A vacancy–vacancy defect pair (Va_C–Va_Si) in zinc-blende SiC (3C polytype, charge -1, spin 1/2, about Cs symmetry, nucleus: Si with 4 C at 1.83 to 1.91 Å, 1.83 Å from the atom with the most spin) was studied in r2SCAN on HSE06 geometries (remark: the isotropic part lacks core polarization), where its ²⁹Si a_iso equals 28.7 MHz and its anisotropic part b of the silicon-29 hyperfine interaction (where A∥ = a + 2b) equals 0.56 MHz.